DFT results

Within r2SCAN, the (010) surface plane of NbGa₄O₈ (C2/m) (outermost layer NbGa4O8, subsurface NbGa4O8) is found to have an E_CBM − ESS (lowest unoccupied surface state) of 0.44 eV and a direction-averaged surface stress (tensile positive) of 2.2 N/m.
The (100) surface plane of In₃TlS₅ (C2/m) (outermost layer TlS, subsurface In) was studied in r2SCAN, where its E_CBM − ESS (lowest unoccupied surface state) equals 0.28 eV and its direction-averaged surface stress (tensile positive) equals 0.1 N/m.
Within r2SCAN, the (0001) surface plane of AlMgAgF₆ (P3̄1c) (outermost layer a half-occupied layer of Ag, subsurface 3 F) is found to have an E_CBM − ESS (lowest unoccupied surface state) of 0.80 eV and a direction-averaged surface stress (tensile positive) of -0.5 N/m.
The (112̄0) surface plane of MoIn₆O₁₂ (R3̄) (outermost layer In, subsurface O, O, In and O) was studied in r2SCAN, where its E_CBM − ESS (lowest unoccupied surface state) equals 0.19 eV and its direction-averaged surface stress (tensile positive) equals 0.3 N/m.